First-principles data

According to DFT-r2SCAN, an In atom (bonded to 6 O; 3.69 Å from the defect) at interstitial H (charge -1; as H on metal; nearest metals Ga at 1.6 Å, Zn at 2.5 Å, Zn at 2.8 Å, Ga at 3.1 Å and Ga at 3.2 Å) in InGaZnO4 (amorphous, quench rate = 270 K/ps) (remark: not checked against measurements; a learned potential made the glass; usually not the lowest form at this charge; without the cell's charged background, about 0.2 eV higher per unit of positive charge; with the core hole its sign may differ) has an initial-state In 1s core-level binding energy shift relative to the In average in the defect-free film of 0.04 eV and an In 1s BE shift (initial state only, same atom, defective minus pristine) of -0.10 eV.